* monoclinic B2Al2NAs3 [C2, #5]: PET-OMat-S (machine-learned potential) formation enthalpy -0.2 eV atom⁻¹
* InGa6P7 [Imm2]: MACE-MPA-0 (machine-learned potential) lowest zone-centre optic mode frequency (negative when imaginary) 57.99 cm-1
* rhombohedral ZnZr2N [R3m, #160], lattice fixed to that of MgZr2N: DFT (PBEsol) electronic DOS in a window of about ±0.2 eV centered on the Fermi energy 0.718 states/eV per atom, average Fermi velocity 3.141 10⁵ m/s, Drude plasma energy ħω_p averaged over directions 3.845 eV, intraband plasma frequency ωp (E ∥ ab) 4.027 eV, bare c-axis plasma frequency ωp,c 3.451 eV, mean ρ0 × λ over crystal directions 13.22 10⁻¹⁶ Ω m²
* monoclinic AlGa3O6 [Pc, #7]: DFT (r2SCAN) density ρ 6.060 g cm⁻³, ⟨dNN⟩ 1.911 Å, a-axis length 4.944 Å, length of lattice vector b 5.063 Å, cell length c 8.783 Å, angle β between the conventional lattice vectors a and c 124.1 °
* Mg3ZnO4 [Cmmm], +1.2% biaxial strain in the (001) plane: DFT (r2SCAN) longest Mg–X distance (X = first-shell neighbor) 2.133 Å, strain perpendicular to the (001) plane -0.613 %
* orthorhombic SrZn2O3 [Immm, #71]: DFT (PBEsol) (remark: doubtful) static εr 26
* trigonal Sr2MgS3 [P-3m1, #164]: hybrid DFT (HSE06) computed energy gap 3.5 eV
* vulcanite cupric telluride: r²SCAN+D3(BJ) (remark: without LO-TO splitting) top zone-centre optical mode 211 cm-1